DFT results

crystal  symmetry  functional  bulk modulus K [GPa]
MnFe2Co3  P4/mmm  DFT (PBEsol)  213
Y2Pt4AgAl3  P-4m2  DFT (PBEsol)  137